[r2SCAN] Ba3Zn2NiO6 (C2) (remark: doubtful): reciprocal of the direction-averaged inverse hole effective mass = 2.164 m0